DFT results

DFT-HSE06 predicts that a regular Si-Si bond with added F near the interface of SiO2 on Si(001) (model 2) (1.9 Å into the Si from interface 1) (remark: one site in one model; not checked against measurements) has a binding energy Eb referenced to an isolated F atom, positive for a bound state, with the defect charge unchanged at +1 of 6.01 eV, a binding energy Eb referenced to an isolated F atom, positive for a bound state, with the defect charge unchanged at 0 of 3.61 eV, a fluorine binding energy referenced to the free atom for a Fermi level at the silicon valence band edge (positive when bound) of 4.67 eV and a fluorine binding energy referenced to the free atom for a Fermi level in the middle of the silicon band gap (positive when bound) of 4.11 eV.

ωB97M(2) with measured sublimation enthalpies predicts that the overall reaction Rh(CH2CHCH2)3(g) + (3/4) (CH3)3CNH2(g) → Rh(s) + (45/16) CH3C(CH2)CH3(g) + (3/4) HCN(g) (remark: the same calculation in ωB97M-V missed its lab check) has a ΔH_298K for the reaction of -0.85 eV.

DFT-HSE06 gives a nearest-neighbor Zr_Al–Ge_Al pair in wurtzite aluminium nitride (charge -1, spin 1/2, about Cs symmetry, nucleus: Ge with 3 N at 1.98 to 2.00 Å and 1 Zr at 2.60 Å, part of the defect, 2.6 Å from the atom with the most spin) (remark: the isotropic part lacks core polarization) an isotropic hyperfine coupling A_iso of the ⁷³Ge nucleus of 68.2 MHz and an anisotropic ⁷³Ge hyperfine coupling constant b (A∥ = a + 2b) of -3.94 MHz.

r2SCAN+rVV10 gives a vacuum-separated ZrO2 (101) slab containing 8 cation planes and constructed from the non-centrosymmetric orthorhombic structure (space group Pca2_1) (polar axis along c, 1 HF adsorbed on each surface per 37 Å² cell) (remark: not checked against measurements; it may have no barrier to the lower form; only metastable) a (d_1,2 − d_bulk)/d_bulk for cation planes numbered from the +P face of -16.7 %, a (d_2,3 − d_bulk)/d_bulk for cation planes numbered from the +P face of 7.3 %, a (d_3,4 − d_bulk)/d_bulk for cation planes numbered from the +P face of -1.6 %, a (d_4,5 − d_bulk)/d_bulk for cation planes numbered from the +P face of 1.6 %, a (d_5,6 − d_bulk)/d_bulk for cation planes numbered from the +P face of 0.3 % and a (d_6,7 − d_bulk)/d_bulk for cation planes numbered from the +P face of 6.0 %.

optB88-vdW//rev-vdW-DF2 predicts that the dissociation step Mo(PF3)3(ad) → Mo(PF3)2(ad) + PF3(ad) on β-Mo2N(001) with mixed Mo/N termination (remark: the same calculation in rev-vdW-DF2 missed its lab check; an earlier saddle may be higher; further bonds break past the saddle) has a reaction barrier measured from the adsorbed reactant of 0.36 eV.

r2SCAN on HSE06 geometries predicts that W on Hf's site in HfZrO4 (Pc) (polar orthorhombic phase, Hf and Zr in alternate (001) planes, charge -2, spin 1, about C1 symmetry, nucleus: O with 2 Zr at 2.12 to 2.24 Å, 1 W at 2.18 Å and 1 Hf at 2.24 Å, 2.18 Å from the atom with the most spin) (remark: this charge is never the stable one; the sign means little, as η is near 1) has a ¹⁷O quadrupole coupling constant of 1.37 MHz.

PW6B95-D3(BJ)//ωB97X-D3(BJ) predicts that the product complex of the gas-phase reaction Zr(N(CH3)2)4 + SiH4 → Zr(N(CH3)2)3(SiH3) + HN(CH3)2 (silylation) (S = 0) (remark: not checked against measurements) has a relative enthalpy at 298 K (vs. separated reactants) of 10.5 kJ mol⁻¹.

DFT-PBEsol gives randomly placed Cl atoms on Si sites in NiSi (Pnma) (12.0 per 100 lattice sites, or 24% of the Si sites) (remark: a cell changed shape, which a film might not allow) an rms displacement u_rms of atoms from their lattice sites of 0.30 Å and a maximum principal strain relative to the perfect crystal at equal volume, in any cell, ±2 percentage points of 4.1 %.

DFT-HSE06 predicts that Al on Si's site next to N on O's site in HfSiO4 (I41/amd) (charge +3, spin 1/2, about C1 symmetry, nucleus: Hf with 8 O at 2.00 to 2.41 Å, 3.29 Å from the atom with the most spin) has a net unpaired spin inside the atomic Voronoi polyhedron of 0.015 electrons, a Ns↑ − Ns↓ in the atom's PAW sphere of 0.001 electrons, a p-projected spin magnetization within the atom's PAW sphere of 0.002 electrons and an atomic d spin population ρd (PAW sphere) of 0.011 electrons.

PBEsol + harmonic transition-state theory on rescaled r2SCAN geometries and vibrations predicts that C migration by the interstitial mechanism in Ni2Al3 (P-3m1) (in the slowest direction, along [001]) (remark: not checked against measurements) has a log₁₀[D(100 °C)/(m² s⁻¹)] of -17.5, a log₁₀[D(400 °C)/(m² s⁻¹)] of -12.7, a log₁₀[D(800 °C)/(m² s⁻¹)] of -10.4 and a log₁₀[D₀/(m² s⁻¹)] at 400 °C of -6.7.

PBEsol on r2SCAN geometries predicts that V on Al's site in TiAlN2 (I41/amd) (an ordered alloy) has a magnetic moment on the V atom of 0 Bohr magnetons.

DFT-r2SCAN predicts that a nearest-neighbor Li_Zn–Li_Zn pair in zincblende zinc monoselenide (No. 216) (charge 0, Cs symmetry, local vibrational mode: the 4th highest of 4, mainly a stretch of Se-Li) has a ⁷Li→⁶Li isotope shift of the harmonic frequency at both defect Li atoms of 30.5 cm-1.

r2SCAN+rVV10 gives initially bare α-MoO3(010), after replacing 1.5 O per nm² by 2 Cl each (1.29 nm² cell) (remark: a rebuilt layer, which a real surface needn't reach; the slab may be too thin) an E_HOMO of the slab's top half (vs. vacuum level) of -8.04 eV and a conduction band edge of the slab's upper half on the absolute (vacuum) scale of -6.41 eV.

r2SCAN on PBEsol geometries gives randomly distributed substitutional Re on W sites in wolfram (No. 229) (25.0 defects per 100 lattice sites) an approximate W share of the projected DOS at the Fermi level of 68 % and an approximate Re share of the projected DOS at the Fermi level of 32 %.

HSE06 on r2SCAN geometries predicts that a Ga atom (bonded to 4 O; 3.05 Å from the defect) at interstitial H (charge +1; as a hydroxyl; nearest metals Ga at 2.4 Å, Ga at 2.5 Å, Ga at 2.5 Å, Zn at 3.0 Å and Ga at 3.1 Å) in amorphous GaZnO_x (Ga/Zn = 5/1) (remark: such values missed their lab check; a learned potential made the glass) has a ⁷¹Ga quadrupolar coupling constant C_Q of -12.1 MHz.

DFT-r2SCAN predicts that an O atom (bonded to 2 In and 1 Zn; 2.75 Å from the defect) at interstitial H (charge -1; as H on metal; nearest metals Zn at 1.7 Å, In at 2.1 Å, In at 2.2 Å, In at 3.0 Å and In at 3.0 Å) in amorphous InZnO_x (In/Zn = 2/1) (remark: such values missed their lab check; a learned potential made the glass; usually not the lowest form at this charge) has a ¹⁷O quadrupolar coupling constant C_Q of 4.69 MHz and an electric-field-gradient (EFG) asymmetry η of 0.73.